Computed values

hexagonal U3Ru2RhSn3 (P-6) by PBEsol+SOC -> net magnetization 0.45 μB/atom
Ti2Co, (001) film, about 10 Å thick ({100} on the underlying cubic axes), with Nb for the outermost Ti by MS-PBEl -> net magnetization 0.63 μB/atom
orthorhombic MnRhP (Pnma), (001) surface plane, 3.5 Å film by DFT-PBEsol -> net magnetization 1.34 μB/atom
alpha-Sr2CrO4 by AM05 -> net magnetization 0.28 μB/atom
cubic VRuCoGa (F-43m), (110) surface plane, 8.2 Å film by DFT (LDA) -> net magnetization 0.00 μB/atom
Co2Pt, (110) film, about 7 Å thick ({100} on the underlying cubic axes), with Rh for the outermost Co by DFT (LDA) -> net magnetization 0.79 μB/atom
monoclinic MnFe2PtCo2 (P2/m) by DFT-PBEsol -> net magnetization 2.16 μB/atom
Heusler NbCo2Al (Fm-3m) by AM05 -> net magnetization 0.46 μB/atom; vs lab value: saturation moment per atom = 0.338 μB (at 4.2 or 5 K)
CaPtGa2, (010) film, about 10 Å thick, with Eu for the outermost Ca by PBEsol+SOC -> net magnetization 0.87 μB/atom
tetragonal Fe3AlSi2 (P4/mmm), (110) surface plane, 7.8 Å film by DFT-PBEsol -> net magnetization 0.24 μB/atom
La2Ir, (10-10) film, about 11 Å thick, with Ce for the outermost La by DFT-PBEsol -> net magnetization 0.23 μB/atom
rhombohedral Ir2Ni3 (R-3m), (10-11) surface plane, 4.5 Å film by DFT (LDA) -> net magnetization 0.46 μB/atom
hexagonal Fe2Ga2S5 (P63/mmc), sheet, 2 layers by DFT (LDA) (remark: not the ground state) -> net magnetization 0.77 μB/atom
tetragonal MnCo8 (I4/mmm) by hybrid DFT (HSE06) -> net magnetization 2.05 μB/atom
Ti4Cu3Ag3 (Amm2) by DFT-PBEsol (remark: not the ground state) -> net magnetization 0.19 μB/atom
trigonal chromium selenide bromide (P3m1) by HSEsol -> net magnetization 1.00 μB/atom